Calculated properties

otherwise Cl-covered Si(001)-2×1, band of the bend of SiH bonded to three Si (2 modes per cell) at the reacting site after the step H2Se(g) → SeH* + H* (at the two atoms of one dimer (bare Si and bare Si)), 2.4 nm² cell; r²SCAN+rVV10 (remark: the product may have lower forms); lowest harmonic normal-mode frequency within the band 608 cm-1; harmonic frequency ω of the band's highest-frequency mode 613 cm-1
Q³ α-cristobalite SiO2(101) surface (4.9 SiOH nm⁻²), band of the O-H stretch of weakly hydrogen-bonded OH bonded to Si (the higher in wavenumber of 2 such; 2 modes per cell) at the reacting site after the step O-H* + HfBr4 → O-HfBr3* + HBr, cell area 1.6 nm²; r²SCAN+rVV10 (remark: such values missed their lab check in r2SCAN+rVV10; the product may have lower forms); lowest harmonic normal-mode frequency within the band 3757 cm-1; harmonic frequency ω of the band's highest-frequency mode 3779 cm-1; harmonic vibrational wavenumber for light polarised along the surface normal 3757 cm-1; harmonic IR band position for light polarized parallel to the surface 3770 cm-1
bare (0001) facet of β-phase Si3N4, band of the rock of CH3 bonded to N (mixed with the rock of CH3 bonded to C; the 3rd highest in wavenumber of 3 such; 3 modes per cell) at the reacting site after the step Hf(NEtMe)4 → Hf(NEtMe)3* + NEtMe*, cell area 1.5 nm²; r²SCAN+rVV10 (remark: such values missed their lab check in r2SCAN+rVV10; the product may have lower forms); lowest harmonic normal-mode frequency within the band 1066 cm-1; harmonic frequency ω of the band's highest-frequency mode 1095 cm-1